First-principles data

Formula; System; Theory; Remark; Result
clean C54-TiSi2(001); "Ga atom (in C4H10Ga; bonded to 2 C, and to 2 Si and 2 Ti of the surface) of reacted GaEt3 (split into C4H10Ga (on Si and Ti) and C2H5 (on Si and Ti)), surface concentration Γ = 0.64 nm⁻²"; RPBE ΔSCF on r²SCAN+rVV10 geometries; "its lab check passed, but had no case like this; the thin slab distorts; the surface is metastable, as it has a lower form; its calibration, in a metal, may not carry over; other products may be lower"; core-level Ga 2p3/2 binding energy (from the Fermi level, calibrated to one measured line) 1116.54 eV
amorphous Al2O3/amorphous In3GaZn2O8 heterostructure; "Al atom (bonded to 4 O at 1.74 to 1.82 Å; 4.8 Å from the defect's centre; 0.3 Å into the amorphous In3GaZn2O8 from the interface) at an O vacancy with added NH (charge +3; spin moment 1 μB; 1.0 Å into the amorphous In3GaZn2O8 from the interface) in a stack"; DFT-HSE06; "one small model of the interface; includes a wider rearrangement of the stack; atoms move off their sites"; intrinsic-atomic-orbital (IAO) charge of Al (ground state) 1.30 e
Cl/Ge(001)-(2×1); "reaction H2(g) + Cl* → H* + HCl(g) (exchange with a surface group; the two bonds swap partners) at a surface Sn atom next to Ge, cell cross-section 2.56 nm² parallel to the surface"; r²SCAN+rVV10; not checked against measurements; "activation barrier (from the adsorbed state) 1.62 eV; transition-state energy (relative to the separated reactants) 1.59 eV; reverse barrier (from the adsorbed products) 1.07 eV; overall barrier (largest rise from any state to a later one, desorption included) 1.62 eV"
the fcc Ir(111) / one sheet of 2H-MoS2 / fcc Ir(111) junction; listed from the bottom up, matched at 4:3:4 surface cells, strained by up to 0.7%, each crystal's close-packed rows turned from the last one's by 30° then 30°, the two leads aligned, taking the sheet's zigzag rows; LAK + Landauer transport; "the same calculation in r2SCAN missed its lab check on sharp joins of pure metals; an idealized interface"; "specific resistance 1.87 fΩ m²; mean electron reflection probability 77.4 %; Landauer conductance per area 0.4144 ×10¹⁵ S/m²"
fluorinated m-HfO2(-111) with 18.3 F/nm²; reaction Hf* + 4 F* + 2 HBr(g) → Hf vacancy + HfF2Br2(g) + 2 HF(g) at a top Hf atom (originally bonded to already come out onto the surface, 6.3 Å from its site, and has 6 F), reconstructed surface, 1.31 nm² cell; RPBE//r²SCAN+rVV10; "r2SCAN+rVV10 missed its lab check on which materials etch; the surface has many rebuilt forms, and lower ones may exist; the surface is metastable, as it has a lower form"; overall reaction energy per atom removed 1.49 eV
low-cristobalite SiO2(101) (single-silanol coverage: 4.9 nm⁻²); "band of the O-H stretch of weakly hydrogen-bonded OH bonded to Si (the lower in wavenumber of 2 such; one mode per cell) at the reacting site after the step O-H* + HfBr4 → O-HfBr3* + HBr, cell covering 1.6 square nanometres"; DFT-PBEsol; "not checked against measurements; the product may have lower forms; rough, from few k-points"; infrared intensity (per cell, summed over both in-plane directions) 840 km/mol
reaction Ru(CH2CHCH2)2* + O* → Ru(CH2CHCH2)* + CH2CHCH2O* on the Ru(0001) surface; -; optB88-vdW//rev-vdW-DF2; this method puts whole depositions too far uphill; reaction energy (each species adsorbed separately) 0.73 eV
step in which adsorbed RuCl4 and adsorbed AlCl3 react to give adsorbed AlCl4 and adsorbed RuCl3 on Al-terminated RuAl(100); -; rev-vdW-DF2; "this method missed its lab check; close to its periodic image, so may depend on the cell's size"; activation barrier from the separately adsorbed reactants 1.12 eV